Calculated properties

Task: estimate the MACE-MPA-0 (machine-learned potential) result for rhombohedral MnAl3O6 [R3, #146].
Answer: atomic volume 9 Å3/atom

Task: estimate the B3LYP result for orthorhombic ordered Ge0.5Si0.5O2 [Cmmm, #65] (fixed TiSiO4 cell).
Answer: calculated smallest valence-to-conduction band gap at the same k-point 4.734 eV

Q: What does PW91 give for InC [P63/mmc]?
A: The heat of formation is 1.3 eV atom⁻¹.

Task: estimate the r2SCAN+D4 result for tetragonal anhydrous lithium hydroxide [P4/nmm, #129] (under biaxial strain of +2% in the (001) plane).
Answer: calculated smallest valence-to-conduction band gap at the same k-point 4.825 eV